Calculated properties

compound & space group & case & method & result \\
\hline
Al$_{2}$LaO$_{6}$Sc & P$\bar{3}$m1 & - & SCAN & computed band gap 4.1 eV \\
CdGa2Sb2 & Cmmm & - & r2SCAN+D3(BJ) & energy of formation 0.2 eV/atom \\
ordered BaGeS$_{1.5}$Se$_{1.5}$ & C2/m & - & PBEsol & density of states within about 0.2 eV of the Fermi level 0.206 states/eV per atom \\
TaNbCo4 & R-3m & -2% uniaxial strain along [1-100] & PBEsol & density of states within about 0.4 eV of the Fermi level 1.446 states/eV per atom; spin polarisation near the Fermi level -1.93 %; largest spin moment on one atom 0.114 μB; energy relative to the unstrained cell 5.815 meV/atom; uniaxial stress, positive in tension -7.532 GPa \\
F$_{3}$MgOV & C222$_{1}$ & - & PBE+U & lattice constant a 5.550 Å; lattice constant b 9.917 Å; lattice constant c 5.585 Å \\
LiOH & R3m & -4.5% uniaxial strain along [0001], other dimensions held & PBE & computed smallest direct gap 4.778 eV \\
TeZn & F$\bar{4}$3m & (001)-plane biaxial strain: +0.8% & PBE+D3(BJ) & energy relative to the unstrained cell 0.707 meV/atom; mean in-plane stress, positive in tension 0.487 GPa \\
ordered Zr$_{0.5}$Ti$_{0.5}$I$_{4}$ & C2 & - & r2SCAN+D3(BJ) & volume 39 Å³/atom \\